First-principles data

compound, symmetry, theory, formation energy [eV atom⁻¹]
RuPtCuAl3, #38, r2SCAN+SOC, -0.56
La2CoNiO6, R-3, DFT-HSE06, -2.44